Calculated properties

We ran r2SCAN on InAl$_2$AsP$_2$ (space group No. 156) and found that its D$_{calc}$ is 3.680 g/cm3, its mean NN distance is 2.405 angstrom, its lattice parameter a is 4.021 angstrom, its unit-cell edge length c is 9.850 angstrom and its average distance from the P site to its 4 nearest neighbors is 2.444 angstrom.

We ran HSE12+SOC on TiTeSe (space group No. 8) and found that its DOS near E$_F$ (about ±0.4 eV) is 0.217 states/eV per atom.

We ran WC on Hf2MnRu (space group Fm-3m) (on the lattice of Ta2MnRu) and found that its DOS near E$_F$ (about ±0.2 eV) is 0.847 states/eV per atom, its mean magnitude of the group velocity on the Fermi surface is 3.881 10⁵ m/s and its maximum local spin moment is 0.000 Bohr magnetons.

When Sc3InO (space group Pm-3m) is calculated with LDA, the min. optical phonon freq. at Γ (imag. as negative) is 156.8 cm-1.

We ran LAK on Nb$_2$CuCS$_2$ (space group No. 156) (at 10 GPa) and found that its DOS near E$_F$ (about ±0.2 eV) is 0.232 states/eV per atom.

We ran N12-SX on CoC$_2$N$_2$SeS (space group No. 8) (remark: doubtful: the run may have ended in a false, metastable or unconverged electronic or spin state) and found that its net spin moment is 0.14 μ_B/atom.

When Bi2Te3-type In$_2$Te$_3$ (-2.4% uniaxial strain along [0001]) is calculated with rVV10, the DOS near E$_F$ (about ±0.2 eV) is 0.322 states/eV per atom, the E$_{strained}$ − E$_{unstrained}$ is 1.942 meV atom⁻¹ and the uniaxial stress σ (positive in tension) is -0.826 GPa.

We ran PET-OMat-S (machine-learned potential) on TiW$_4$ (space group No. 166) and found that its formation energy per atom is -0.09 eV per atom.

We ran PBEsol+DMFT on half-Heusler ZrRuTe (+0.8% uniaxial strain along [111]) and found that its max. long-lived d moment (PM state) is 0.040 Bohr magnetons and its largest equal-time local magnetic moment of any d shell is 1.419 Bohr magnetons.

We ran LDA on MgCuP (space group No. 186) and found that its harmonic mean of the directional hole effective masses is 0.231 m₀, its Voigt–Reuss–Hill shear modulus is 45.70 GPa, its polycrystalline Young's modulus (Hill) is 119.4 GPa, its single-crystal elastic constant C11 is 183.8 GPa and its single-crystal elastic constant C12 is 112.4 GPa.

When Li3YAs2 (space group P-3m1) is calculated with CAM-B3LYP, the calculated electronic band gap is 3.13 eV.

We ran HSE06 on WPt$_8$ (space group No. 139) and found that its min. optical phonon freq. at Γ (imag. as negative) is 82.06 cm-1.

When Sn$_4$Se$_2$STe (space group No. 65) (on the lattice of Pb4Se2STe) is calculated with r2SCAN, the min. optical phonon freq. at Γ (imag. as negative) is -96.56 cm-1.

When SrMg$_3$La$_2$ (space group No. 123) is calculated with HSE06 (remark: doubtful: it includes the strain energy of another functional's geometry), the formation energy per atom is -0.13 eV per atom.

We ran MACE-MPA-0 (machine-learned potential) on V$_2$Fe (space group No. 164) (at 7.5 GPa) and found that its average volume per atom is 12.0 A^3/atom.

When KAg$_2$SbSe$_4$ (space group No. 121) is calculated with PBEsol, the average volume per atom is 28.1 A^3/atom.